When a surface Hf atom (bonded to 5 O, and to S of the adsorbate; 0.8 Å below the adsorbate-free surface's top heavy atom) beside reacted EtSH (split into C2H5S (on Hf) and H (on O)) on pristine (001) facet of m-HfO$_2$ (coverage 0.95 per nm²) is calculated with r²SCAN ΔSCF on r²SCAN+rVV10 geometries (remark: its lab check passed, but had no case like this; the surface is metastable, as it has a lower form; other products may be lower; less sure for a transition metal in a compound), the Hf 4f7/2 relative binding energy (substrate line set to zero) is -0.18 eV, the Hf 4f7/2 XPS shift due to initial-state effects, measured from the substrate's own peak is -0.20 eV and the core-hole screening contribution to the Hf 4f7/2 BE shift relative to the substrate signal is 0.02 eV.

When a Hf atom (bonded to 4 Br, and to O of the surface) of intact adsorbed HfBr4 on dried a-SiO$_2$ with strained, exposed Si atoms and 1.4 free OH groups per nm² (coverage 0.69 per nm²) is calculated with HSE06 ΔSCF on r²SCAN+rVV10 geometries (remark: not checked against measurements; one small patch, and a learned potential made the glass; the surface is metastable, as it has a lower form; at best metastable, as a reacted form is lower; less sure for a transition metal in a compound), the Hf 4f7/2 BE shift from Hf with 4 bonded Br neighbors in HfBr$_4$ vapor is -0.66 eV.